Formula, Symmetry, Method, Formation energy [eV per atom]
BaSnTi2O6, Amm2, SevenNet-l3i5 (machine-learned potential), -2.7